Calculated properties

* a-In–Ga–Zn–O with cation ratio In:Ga:Zn = 1:1:2, H atom (neighbours Zn at 1.68 Å (which has 3 O), In at 1.88 Å (5 O); nearest O at 2.73 and 2.77 Å) at an O vacancy holding one H (charge 0; as H on metal; the missing O was bonded to 3 In and 1 Zn; nearest metals Zn at 1.9 Å, In at 2.2 Å, In at 2.8 Å, In at 3.4 Å and Zn at 3.8 Å): LAK on r2SCAN geometries (remark: not checked against measurements; a learned potential made the glass; this form is never the stable one in HSE06) isotropic ¹H hyperfine coupling 12.8 MHz, principal ¹H hyperfine value (smallest in size) 11.0 MHz, principal ¹H hyperfine value (middle in size) 11.3 MHz, principal ¹H hyperfine value (largest in size) 16.0 MHz
* SrTiO₃ crystallized in a perovskite lattice, Cc phase, epitaxially strained in the (111) plane to match BaSnO₃: r2SCAN+rVV10 (remark: not checked against measurements) effective coordination number of Ti 4.6, largest displacement of Ti from its ideal site 0.26 Å, largest displacement of O from its ideal site 0.16 Å
* Ru(PF₃)₅* → Ru(PF₃)₄* + PF₃* on Ru(0001) precovered with 3.8 N atoms/nm², surface cell area 1.59 nm²: r2SCAN+rVV10//rev-vdW-DF2 (remark: the same calculation in rev-vdW-DF2 missed its lab check on clean surfaces' barriers; the barrier may be too high, as the path starts above the reactants' lowest state; the clean surface's cell may differ in width; the clean surface's value is doubtful; further bonds break past the saddle) energy of the transition state less that on the clean surface, both relative to the gas 0.66 eV
* MoBr adsorbed on Si-terminated Mo3Si(110): rev-vdW-DF2 (remark: this method missed its lab check) formation energy (against Mo(s), HBr(g) and H2(g)) -0.91 eV